Calculated properties

sodium ferrite [No. 12], +1% biaxial strain in the (100) plane by LDA+U => largest local magnetic moment (spin contribution) 4.149 μB [experiment: unstrained NaFeO2 (β, Pna21): ordered moment = 4.2 μB (for Fe, 290 K)]
Pb₂CuTeO₆ [No. 87], +2% biaxial strain in the (001) plane by HSE06 => largest local magnetic moment (spin contribution) 0.782 μB
FeIr2Sn7 [Fmm2] by PBE => largest local magnetic moment (spin contribution) 0.000 μB
Li₂FeVF₇ [No. 44] by r2SCAN => largest local magnetic moment (spin contribution) 3.790 μB
Ba₂VNbO₆ [No. 123], -0.75% uniaxial strain along [001] by MS2 (remark: doubtful) => largest local magnetic moment (spin contribution) 1.596 μB
KFeZr₂F₁₁ [No. 12] by PBE+U => largest local magnetic moment (spin contribution) 3.800 μB
Zn2Co3NiO8 [R-3m] by r2SCAN => largest local magnetic moment (spin contribution) 1.160 μB
Sr2MnAlF9 [P21] by r2SCAN => largest local magnetic moment (spin contribution) 4.590 μB
Sr₃ZnFe₂O₆ [No. 123] by HSE06 => largest local magnetic moment (spin contribution) 3.408 μB
ZnMnNiO₄ [No. 74] by HSE06 => largest local magnetic moment (spin contribution) 2.691 μB
MnO [R-3m] by PBE => largest local magnetic moment (spin contribution) 4.322 μB [experiment: ordered moment = 4.7 μB (NaCl type, rhombohedrally distorted, for Mn)]
MnSe₂O₆ [No. 14] by WC => largest local magnetic moment (spin contribution) 2.614 μB